{"compound": "tetragonal ZrCrO4", "space_group": "No. 109", "method": "DFT (r2SCAN)", "remark": "not an altermagnet", "spin polarisation of the current along its most favourable direction [%]": 0.00, "maximal altermagnetic spin-splitting energy [eV]": 0.00, "avg. altermagnetic splitting ΔE_avg [eV]": 0.000}
{"compound": "monoclinic TiMn2O6", "space_group": "No. 4", "method": "r²SCAN+U", "remark": "not an altermagnet", "spin polarisation of the current along its most favourable direction [%]": 0.00, "maximal altermagnetic spin-splitting energy [eV]": 0.00, "avg. altermagnetic splitting ΔE_avg [eV]": 0.000}
{"compound": "rhombohedral CuO (cupric oxide)", "space_group": "No. 167", "method": "r²SCAN+U", "remark": "not an altermagnet", "spin polarisation of the current along its most favourable direction [%]": 0.00, "maximal altermagnetic spin-splitting energy [eV]": 0.00, "avg. altermagnetic splitting ΔE_avg [eV]": 0.000}
{"compound": "rhombohedral OsTb6O12", "space_group": "No. 148", "method": "DFT (r2SCAN)", "remark": "not an altermagnet", "spin polarisation of the current along its most favourable direction [%]": 0.00, "maximal altermagnetic spin-splitting energy [eV]": 0.00, "avg. altermagnetic splitting ΔE_avg [eV]": 0.000}
{"compound": "monoclinic TiBO3 (titanium borate)", "space_group": "No. 15", "method": "r²SCAN+U", "remark": "not an altermagnet", "spin polarisation of the current along its most favourable direction [%]": 0.00, "maximal altermagnetic spin-splitting energy [eV]": 0.00, "avg. altermagnetic splitting ΔE_avg [eV]": 0.000}
{"compound": "triclinic VZr11O24", "space_group": "No. 1", "method": "r²SCAN+U", "remark": "not an altermagnet", "spin polarisation of the current along its most favourable direction [%]": 0.00, "maximal altermagnetic spin-splitting energy [eV]": 0.00, "avg. altermagnetic splitting ΔE_avg [eV]": 0.000}
{"compound": "tetragonal Al2Co2Mn2SrGe2", "space_group": "No. 99", "method": "DFT (r2SCAN)", "spin polarisation of the current along its most favourable direction [%]": 9, "maximal altermagnetic spin-splitting energy [eV]": 0.68, "avg. altermagnetic splitting ΔE_avg [eV]": 0.173, "E(lowest non-altermagnetic order) − E(lowest altermagnetic order) [meV per magnetic atom]": 0.0}
{"compound": "cubic V2SiO4", "space_group": "No. 227", "method": "r²SCAN+U", "remark": "not an altermagnet", "spin polarisation of the current along its most favourable direction [%]": 0.00, "maximal altermagnetic spin-splitting energy [eV]": 0.00, "avg. altermagnetic splitting ΔE_avg [eV]": 0.000}
{"compound": "NiOsO4", "space_group": "I41md", "method": "r²SCAN+U", "remark": "not an altermagnet", "spin polarisation of the current along its most favourable direction [%]": 0.00, "maximal altermagnetic spin-splitting energy [eV]": 0.00, "avg. altermagnetic splitting ΔE_avg [eV]": 0.000}
{"compound": "orthorhombic MoCeO3", "space_group": "No. 62", "method": "r²SCAN+U", "remark": "not an altermagnet, but too close in energy to one to be ranked", "spin polarisation of the current along its most favourable direction [%]": 0.00, "maximal altermagnetic spin-splitting energy [eV]": 0.00, "avg. altermagnetic splitting ΔE_avg [eV]": 0.000}
{"compound": "Li3YMn2Zr2N6", "space_group": "Pc", "method": "DFT (r2SCAN)", "remark": "not an altermagnet", "spin polarisation of the current along its most favourable direction [%]": 0.00, "maximal altermagnetic spin-splitting energy [eV]": 0.00, "avg. altermagnetic splitting ΔE_avg [eV]": 0.000}
{"compound": "tetragonal ZnCu2O3", "space_group": "No. 119", "method": "r²SCAN+U", "remark": "not an altermagnet", "spin polarisation of the current along its most favourable direction [%]": 0.00, "maximal altermagnetic spin-splitting energy [eV]": 0.00, "avg. altermagnetic splitting ΔE_avg [eV]": 0.000}
{"compound": "monoclinic NaNiO2 (sodium nickel oxide)", "space_group": "No. 15", "method": "DFT (r2SCAN)", "spin polarisation of the current along its most favourable direction [%]": 0.00, "maximal altermagnetic spin-splitting energy [eV]": 0.00, "avg. altermagnetic splitting ΔE_avg [eV]": 0.000, "E(lowest non-altermagnetic order) − E(lowest altermagnetic order) [meV per magnetic atom]": -0.6}
{"compound": "monoclinic CrGeO4H", "space_group": "No. 9", "method": "DFT (r2SCAN)", "remark": "not an altermagnet", "spin polarisation of the current along its most favourable direction [%]": 0.00, "maximal altermagnetic spin-splitting energy [eV]": 0.00, "avg. altermagnetic splitting ΔE_avg [eV]": 0.000}
{"compound": "tetragonal Al2GaCo2Mn2SrAs", "space_group": "No. 99", "method": "DFT (r2SCAN)", "spin polarisation of the current along its most favourable direction [%]": 28, "maximal altermagnetic spin-splitting energy [eV]": 0.68, "avg. altermagnetic splitting ΔE_avg [eV]": 0.138, "E(lowest non-altermagnetic order) − E(lowest altermagnetic order) [meV per magnetic atom]": 0.8}
{"compound": "monoclinic MoBr2F", "space_group": "No. 15", "method": "r²SCAN+U+rVV10", "remark": "not an altermagnet", "spin polarisation of the current along its most favourable direction [%]": 0.00, "maximal altermagnetic spin-splitting energy [eV]": 0.00, "avg. altermagnetic splitting ΔE_avg [eV]": 0.000}
{"compound": "tetragonal Fe2CN", "space_group": "No. 111", "method": "DFT (r2SCAN)", "remark": "not an altermagnet", "spin polarisation of the current along its most favourable direction [%]": 0.00, "maximal altermagnetic spin-splitting energy [eV]": 0.00, "avg. altermagnetic splitting ΔE_avg [eV]": 0.000}
{"compound": "tetragonal InCo2Pr2", "space_group": "No. 141", "method": "DFT (r2SCAN)", "remark": "not an altermagnet", "spin polarisation of the current along its most favourable direction [%]": 0.00, "maximal altermagnetic spin-splitting energy [eV]": 0.00, "avg. altermagnetic splitting ΔE_avg [eV]": 0.000}
{"compound": "monoclinic NiTeO4", "space_group": "No. 14", "method": "r²SCAN+U", "spin polarisation of the current along its most favourable direction [%]": 0.00, "maximal altermagnetic spin-splitting energy [eV]": 0.00, "avg. altermagnetic splitting ΔE_avg [eV]": 0.000, "E(lowest non-altermagnetic order) − E(lowest altermagnetic order) [meV per magnetic atom]": -4.9}
{"compound": "tetragonal BeCuO2", "space_group": "No. 92", "method": "r²SCAN+U", "remark": "not an altermagnet", "spin polarisation of the current along its most favourable direction [%]": 0.00, "maximal altermagnetic spin-splitting energy [eV]": 0.00, "avg. altermagnetic splitting ΔE_avg [eV]": 0.000}
{"compound": "Sr3BiMn2Ti2O12", "space_group": "Cc", "method": "DFT (r2SCAN)", "remark": "not an altermagnet", "spin polarisation of the current along its most favourable direction [%]": 0.00, "maximal altermagnetic spin-splitting energy [eV]": 0.00, "avg. altermagnetic splitting ΔE_avg [eV]": 0.000}
{"compound": "NaCrP2S6", "space_group": "P21/c", "method": "DFT (r2SCAN)", "spin polarisation of the current along its most favourable direction [%]": 0.00, "maximal altermagnetic spin-splitting energy [eV]": 0.00, "avg. altermagnetic splitting ΔE_avg [eV]": 0.000, "E(lowest non-altermagnetic order) − E(lowest altermagnetic order) [meV per magnetic atom]": -32.0}
{"compound": "triclinic Ti11SrO20", "space_group": "No. 2", "method": "r²SCAN+U", "remark": "not an altermagnet", "spin polarisation of the current along its most favourable direction [%]": 0.00, "maximal altermagnetic spin-splitting energy [eV]": 0.00, "avg. altermagnetic splitting ΔE_avg [eV]": 0.000}
{"compound": "tetragonal TcO2 (technetium dioxide)", "space_group": "No. 136", "method": "DFT (r2SCAN)", "spin polarisation of the current along its most favourable direction [%]": 55, "maximal altermagnetic spin-splitting energy [eV]": 0.68, "avg. altermagnetic splitting ΔE_avg [eV]": 0.136, "E(lowest non-altermagnetic order) − E(lowest altermagnetic order) [meV per magnetic atom]": 2.6}
{"compound": "monoclinic CoCuCsF6", "space_group": "No. 15", "method": "r²SCAN+U", "remark": "not an altermagnet", "spin polarisation of the current along its most favourable direction [%]": 0.00, "maximal altermagnetic spin-splitting energy [eV]": 0.00, "avg. altermagnetic splitting ΔE_avg [eV]": 0.000}
{"compound": "L10 NiCo", "method": "DFT (r2SCAN)", "remark": "not an altermagnet", "spin polarisation of the current along its most favourable direction [%]": 0.00, "maximal altermagnetic spin-splitting energy [eV]": 0.00, "avg. altermagnetic splitting ΔE_avg [eV]": 0.000}
{"compound": "tetragonal TaMnBa2O6", "space_group": "No. 131", "method": "DFT (r2SCAN)", "remark": "not an altermagnet", "spin polarisation of the current along its most favourable direction [%]": 0.00, "maximal altermagnetic spin-splitting energy [eV]": 0.00, "avg. altermagnetic splitting ΔE_avg [eV]": 0.000}
{"compound": "hexagonal GaPtFe", "space_group": "No. 194", "method": "DFT (r2SCAN)", "remark": "not an altermagnet", "spin polarisation of the current along its most favourable direction [%]": 0.00, "maximal altermagnetic spin-splitting energy [eV]": 0.00, "avg. altermagnetic splitting ΔE_avg [eV]": 0.000}
{"compound": "tetragonal Cu9Ni3Mn4", "space_group": "No. 123", "method": "DFT (r2SCAN)", "spin polarisation of the current along its most favourable direction [%]": 44, "maximal altermagnetic spin-splitting energy [eV]": 0.70, "avg. altermagnetic splitting ΔE_avg [eV]": 0.103, "E(lowest non-altermagnetic order) − E(lowest altermagnetic order) [meV per magnetic atom]": 40.8}
{"compound": "monoclinic RuBiSiO5", "space_group": "No. 15", "method": "DFT (r2SCAN)", "remark": "not an altermagnet, but too close in energy to one to be ranked", "spin polarisation of the current along its most favourable direction [%]": 0.00, "maximal altermagnetic spin-splitting energy [eV]": 0.00, "avg. altermagnetic splitting ΔE_avg [eV]": 0.000}
{"compound": "monoclinic V2LuLaO6", "space_group": "No. 4", "method": "r²SCAN+U", "remark": "not an altermagnet", "spin polarisation of the current along its most favourable direction [%]": 0.00, "maximal altermagnetic spin-splitting energy [eV]": 0.00, "avg. altermagnetic splitting ΔE_avg [eV]": 0.000}
{"compound": "monoclinic Mo8O21", "space_group": "No. 7", "method": "r²SCAN+U", "remark": "not an altermagnet", "spin polarisation of the current along its most favourable direction [%]": 0.00, "maximal altermagnetic spin-splitting energy [eV]": 0.00, "avg. altermagnetic splitting ΔE_avg [eV]": 0.000}